Calculated properties

Formula; System; Method; Remark; Reaction energy (each species adsorbed separately) [eV]
the reaction H2* + F* → HF* + H* on Mo(110); -; r2SCAN+rVV10//rev-vdW-DF2; not checked against measurements; 0.75
reaction AlH(hfac)* → Al(hfac)* + H* on Ru(0001); hfac: hexafluoroacetylacetonate; r2SCAN+rVV10//rev-vdW-DF2; this method puts whole depositions too far uphill; -0.21